At the r²SCAN level, Na3LuSb2F12 [P3] shows an energy above competing phases of 57 meV/atom and a cohesive energy of 4.34 eV/atom.